## Y0.25Pr0.75VO3 (Pnma), random alloy
r²SCAN+U results
mean sizes of spin moments in atomic spheres without 4f moments (V): 1.51 μB